Computed values

When In2 Na1 Zn2 (space group #139) is calculated with DFT (LDA), the mean density of states in a window of roughly ±0.2 eV centred on E_F is 0.328 states/eV per atom.